Calculated properties

With r2SCAN+U, we obtain for the (001) facet of O₇SrV₃ [Pmmn] an adsorption energy of H2O on a metal or metalloid ion of -0.86 eV, an adsorption energy of NH3 on a metal or metalloid ion of -0.81 eV and an adsorption energy of H2O on a metal or metalloid ion less that of NH3 of -0.05 eV.
With r²SCAN, we obtain for the (010) facet of columbite iron(II) niobate an adsorption energy of H2O on a metal or metalloid ion of -1.38 eV, an adsorption energy of NH3 on a metal or metalloid ion of -1.45 eV and an adsorption energy of H2O on a metal or metalloid ion less that of NH3 of 0.07 eV.
Calculations on the (100) facet of AlO₉V₃ [C2/c] with r2SCAN+U yield an adsorption energy of H2O on a metal or metalloid ion of -1.41 eV, an adsorption energy of NH3 on a metal or metalloid ion of -1.72 eV and an adsorption energy of H2O on a metal or metalloid ion less that of NH3 of 0.31 eV.
Calculations on the (101̄0) facet of GaLuO₃ [P6₃cm] (on: cation) with r²SCAN yield an adsorption energy of H2O on a metal or metalloid ion of -1.31 eV, an adsorption energy of NH3 on a metal or metalloid ion of -1.15 eV and an adsorption energy of H2O on a metal or metalloid ion less that of NH3 of -0.16 eV.